First-principles data

diffusion of the Al self-interstitial in bulk RuAl
functional: RPBE
remark: the same calculation in r2SCAN missed its lab check; the defect's lowest form includes an antisite, and might come apart; a path might leave an antisite behind
activation energy for migration: 0.38 eV